Calculated properties

compound	space group	system	theory	remark	formation energy (EF = Eg/2) [eV]
yttrium aluminum garnet (YAG)	-	chromium on the aluminum site (CrAl), 16a (0, 0, 0), allowed μi giving the lowest defect ΔHf	r2SCAN with HSE06 band edges	-	0.03
CsTa3O6(SeO3)2	P-3m1	tungsten on the tantalum site (WTa), defect at 2d (1/3, 2/3, 0.3), optimal synthesis conditions for its formation	r2SCAN with HSE06 band edges	-	-0.51
GaAlN2	Pmc2_1	magnesium on the gallium site (MgGa), at the defect's most favorable μ limit	r2SCAN with HSE06 band edges	further charges may be stable	0.72
La3Ga5SnO14	P321	Sb on Sn's site, in the growth that favours it most	r2SCAN with HSE06 band edges	By its imaginary polar vibration the perfect crystal would distort at 0 K, and these numbers are for the undistorted form	-0.97